Calculated properties

Q: What does PBEsol give for Mn3Co2PtIr2 (Fmm2) (on the lattice of Mn3Co2PtNi2)?
A: The mean distance to the closest neighbouring atom is 2.473 angstrom and the average nearest-neighbor distance at the 12-coordinate Ir site is 2.531 angstrom.

Task: estimate the M06-2X result for Na3NO3Se (#161) (lattice fixed to that of Ag3NO3Se).
Answer: computed minimum direct band gap 6.371 eV

Task: estimate the HISS result for UAl2 (Fd-3m) (+3% uniaxial strain along [001], other dimensions held).
Answer: N(E) within ~0.2 eV of EF 0.276 states/eV per atom, spin polarisation near the Fermi level -33.94 % and maximum site-projected spin moment 2.530 μB

Q: What does r2SCAN+D3(BJ) give for C8H20AsLiO4 (#15) (under 3 GPa pressure) (remark: without LO-TO splitting)?
A: The highest Γ-point phonon frequency is 3161 1/cm.

Task: estimate the r2SCAN result for Al2Ni3LiHf2 (#156) (lattice fixed to that of Hf2PdNi3Al2).
Answer: mean distance to the closest neighbouring atom 2.501 angstrom and average nearest-neighbor distance at the 11-coordinate Li site 2.694 angstrom

Task: estimate the MACE-MPA-0 (machine-learned potential) result for Rh6MnCuGa8 (I4/mmm).
Answer: lowest zone-center optical phonon frequency (negative if imaginary) 58.09 1/cm

Q: What does rev-vdW-DF2 give for SnCdCu2Se4 (#5)?
A: The N(E) within ~0.4 eV of EF is 0.472 states/eV per atom.

Task: estimate the HSE06 result for TlLaSeTe (#160).
Answer: unit-cell parameter a 4.534 angstrom, lattice constant c 23.81 angstrom, crystallographic density Dx 6.461 g/cc and mean distance to the closest neighbouring atom 3.168 angstrom

Q: What does MN12-SX give for Mo3NbHf2 (#166)?
A: The N(E) within ~0.2 eV of EF is 0.402 states/eV per atom.

Q: What does PBEsol give for VLuNO (#123)?
A: The volume is 11.3 Å3/atom.

Task: estimate the HSE06 result for Cu2Ag2Co3 (#12) (remark: doubtful).
Answer: volume 13.9 Å3/atom

Task: estimate the r2SCAN result for PbCu2BeTe4 (#40) (remark: doubtful: it includes the strain energy of another functional's geometry).
Answer: energy difference ΔE with respect to the I-4 ordered configuration 10.86 meV/atom